First-principles data

Ce-alloyed polar Pca2₁ ZrO2 with Ce on 12.5% of cation sites, ε = -2% (biaxial), (111) film, Zr28Ce4O64 SQS supercell, uniform P reversal, oxygen moving across the cation planes via a Pbcm structure
functional: PBEsol
remark: the same calculation in r2SCAN+rVV10 missed its lab check; real films switch at far lower fields
intrinsic Ec from the steepest slope of the path (forward): 12.9 MV/cm
theoretical intrinsic coercivity from the steepest slope of the polarization-reversal path, backward: 12.3 MV/cm

Hf0.5Zr0.5O2 (polar orthorhombic Pca2₁) doped with Mg on 6.25% of the cation sublattice and charge-balanced by vacancies on 3.12% of O sites, (001) film with εxx = εyy = -2% in the film plane, one Hf15Zr15Mg2O62 SQS supercell, all polar units switched together via the tetragonal phase
functional: r²SCAN+rVV10
remark: this method missed its lab check; real films switch at far lower fields
intrinsic Ec from the steepest slope of the path (forward): 8.1 MV/cm
theoretical intrinsic coercivity from the steepest slope of the polarization-reversal path, backward: 7.5 MV/cm